First-principles data

harmonic transition-state theory on r2SCAN+rVV10//rev-vdW-DF2 run on surface reaction CHC(CF₃)O_ads → CC(CF₃)O_ads + H_ads on single-crystal Ir(100) (remark: the same calculation in rev-vdW-DF2 missed its lab check on barriers) finished: lg(k_fwd/s⁻¹) at 200 °C = 3.7, lg(k_fwd/s⁻¹) at 300 °C = 5.4, lg(k_fwd/s⁻¹) at 400 °C = 6.6, log10(k_rev/s⁻¹) at 300 °C, per site at unit coverages = 6.1